First-principles data

r²SCAN run on orthorhombic tantalum germanide (Ta2Ge) in No. 62 finished: current spin polarization P (majority minus minority) = 0.00 %, lowest Drude plasma frequency in any crystal direction = 2.64 eV, max. eigenvalue of the ωp tensor = 3.62 eV, ρ × λ = 22.5 10⁻¹⁶ Ω m², (ρλ)_min (best transport axis) = 19.2 10⁻¹⁶ Ω m², ρλ along the worst axis = 32.4 10⁻¹⁶ Ω m²
r²SCAN+rVV10 run on monoclinic thallium tin sulfide (TlSn4S8) in No. 12 finished: current spin polarization P (majority minus minority) = 0.00 %, r.m.s. velocity on the Fermi surface = 4.86 10⁵ m/s, lowest Drude plasma frequency in any crystal direction = 0.66 eV, ρ × λ = 46.4 10⁻¹⁶ Ω m², (ρλ)_min (best transport axis) = 31.7 10⁻¹⁶ Ω m², ρλ along the worst axis = 534.0 10⁻¹⁶ Ω m²